{"compound": "Mg2ZrN2 (magnesium zirconium nitride)", "space_group": "P-3m1, No. 164", "method": "vdW-DF-cx", "magnetic moment [μ_B/atom]": 0.0}
{"compound": "BiInHf2O8 (bismuth indium hafnium oxide)", "space_group": "P2, No. 3", "method": "r²SCAN", "magnetic moment [μ_B/atom]": 0.0}